formula  system  functional  remark  result
crystalline PtRh on amorphous ZrO2 with 7 O/nm² between them  -  r2SCAN meta-GGA  a learned potential made the glass  work function of the separated electrode 6.475 eV; work of separation W_sep without relaxation 1.985 J m⁻²
Ba0.5Pb0.5HfO3/BaSn0.25Ge0.75O3 on LaScO3(001)  -  a dielectric-dependent hybrid with spin–orbit coupling  -  valence band discontinuity ΔEv (positive if higher in the first layer) 0.396 eV; calculated bandgap of the first layer 3.998 eV; calculated bandgap of the second layer 1.711 eV
P63/mmc InGaO3(0001) on I-42d SiO2(110)  -  r²SCAN+rVV10 with HSE06 band edges  -  valence band discontinuity ΔEv (positive if higher in the film) 0.86 eV; conduction band discontinuity ΔEc (positive if higher in the film) -3.67 eV
Cmcm HfSi2(001) on Pnma ScAlO3(001)  -  r²SCAN+rVV10 with HSE06 band edges  this method failed a lab check: a barrier's change between two metals on one substrate  n-type Schottky barrier height 2.09 eV; p-type Schottky barrier height 4.45 eV
interface between Li(110) and rock salt-structured HfC(110)  -  r²SCAN+rVV10  -  interface distance d_int 2.01 Å
VB2/ZnSe(001) interface  -  r²SCAN with HSE06 band edges  this method failed its lab check  n-type Schottky barrier height 1.10 eV; p-type Schottky barrier height 1.19 eV
F-43m InAs(110) on P-4m2 Si3Ge(112) [diamond structure (110)]  -  r²SCAN+rVV10  -  interface separation energy 1.54 J m⁻²; shortest interatomic distance across the interface 2.36 Å; interface dipole (ID) -0.55 eV
Mo3Ge on AlGaAs2(001)  -  r²SCAN with HSE06 band edges  this method failed its lab check  n-type Schottky barrier height 0.85 eV; p-type Schottky barrier height 0.89 eV
Cmcm ZrSi2(001)/C2/c NdNbO4(010) stack  -  r²SCAN+rVV10  this method failed a lab check: work of separation  interface separation energy 1.06 J m⁻²
interface between amorphous SiN0.52O1.22 and InAlAs2  -  r²SCAN with hybrid band edges  a learned potential made the glass; this method failed its lab check  conduction band discontinuity (insulator relative to the semiconductor) 2.611 eV; valence band discontinuity (barrier for holes) 2.604 eV
amorphous SiO2/largely crystalline HfO2 with an oxide layer of 75% Zr and 25% Dy  -  r2SCAN meta-GGA  a learned potential made the glass  change in threshold voltage -0.199 V; added thickness 2.628 Å; energy per cation relative to the crystalline oxide 0.286 eV
P6_3/mmc C(0001)/P4/nmm BiOI(001) stack  -  r²SCAN+rVV10  this method failed a lab check: work of separation  interface separation energy 0.27 J m⁻²
P4_12_12 SiO2(101) (distorted by relaxation)/P6_3/mmc Ti(0001) stack  -  r²SCAN+rVV10  an idealized interface; this method failed its lab check  inverse areal capacitance of the interface with ions held fixed -3.5 m²/F; interface contribution to EOT (frozen ions) -1.2 Å
phosphorus replacing silicon at the interface between NiSi2(110) and Si(110)  1.59×10¹⁴ cm⁻²  HSE06 hybrid DFT  a nearly equal site gives another shift; an idealized interface; the same calculation in r2SCAN failed its lab check  interfacial segregation energy (Si bulk reference) -0.61 eV; E(solute at interface) − E(solute in bulk NiSi2) -0.79 eV; partition energy in NiSi2 relative to Si 0.18 eV; ΔΦBn (doped − undoped) -0.34 eV
Mo3La gate electrode on amorphous SiO2  -  r2SCAN meta-GGA  a learned potential made the glass  effective work function 3.263 eV; work function of the separated electrode 2.598 eV
P4/mmm TiAlN2(001) [rock salt (100)] on Pm-3m YB6(111)  -  r²SCAN+rVV10  -  interface separation energy 1.88 J m⁻²; shortest interatomic distance across the interface 1.57 Å; interfacial contact potential -2.57 eV